- lone Cu adatom on the Ge-alloyed Ta(110) surface, with Ge in 25% of top-layer sites: r2SCAN+rVV10 (remark: a lower site may have been missed; the clean slab's structure differs between functionals; the added element's arrangement is assumed) distance to the nearest Ge atom (at its lowest site) 2.40 Å, height above the clean surface's outermost atom (at its lowest site) 1.48 Å, Bader charge (at its lowest site) -0.44 e, magnitude of its Hirshfeld spin moment (at its lowest site) 0.00 μB